wurtzite GeSi (space group P63mc), temperature: 300 / self-consistent phonons (a learned potential corrected by r2SCAN, on DFT's structure as the potential relaxed it when warm) / lowest static phonon frequency in the supercell at room temperature (SCPH, r2SCAN-corrected potential) 41 cm^-1 / static frequency of the softest cell-doubling mode at room temperature (SCPH, r2SCAN-corrected potential) 68 cm^-1 / static frequency of the lowest Γ-point optical phonon at room temperature from SCPH with an r2SCAN-corrected potential 77 cm^-1 / vibrational anharmonicity σ at room temperature calculated by SCPH with an r2SCAN-corrected machine-learning force field 0.15 / volume at room temperature from SCPH with an r2SCAN-corrected machine-learned potential 21.44 Å³/atom / SCPH lattice vibrational free energy at room temperature (r2SCAN-corrected machine-learned force field) 12.1 meV atom⁻¹
GeSi2 (space group #36), temperature: 300 / self-consistent phonons (a learned potential corrected by r2SCAN, on DFT's structure as the potential relaxed it when warm) / lowest static phonon frequency in the supercell at room temperature (SCPH, r2SCAN-corrected potential) 43 cm^-1 / static frequency of the softest cell-doubling mode at room temperature (SCPH, r2SCAN-corrected potential) 70 cm^-1 / static frequency of the lowest Γ-point optical phonon at room temperature from SCPH with an r2SCAN-corrected potential 83 cm^-1 / vibrational anharmonicity σ at room temperature calculated by SCPH with an r2SCAN-corrected machine-learning force field 0.16 / volume at room temperature from SCPH with an r2SCAN-corrected machine-learned potential 21.03 Å³/atom / SCPH lattice vibrational free energy at room temperature (r2SCAN-corrected machine-learned force field) 20.7 meV atom⁻¹